DFT results

Calculations on Sb on the C site in zincblende SiC (in the q = +1 charge state) with r2SCAN + T-matrix (remark: not checked against measurements; the defect's scattering is probably a little low; a charged defect's resonance can depend on the cell's size) yield a f_res,min from the phonon scattering phase shifts, sharp or broad resonance of 4.2 THz.
Calculations on a Cr substitutional in diamond (C) (charge q = 0, 2S = 2) with PBEsol (partly with r2SCAN force constants) + T-matrix (remark: not checked against measurements; leaves out scattering by the defect's spin or reorientation; from a small supercell, whose images affect the defect strongly) yield a f_res,min from the phonon scattering phase shifts, sharp or broad resonance of 6.8 THz.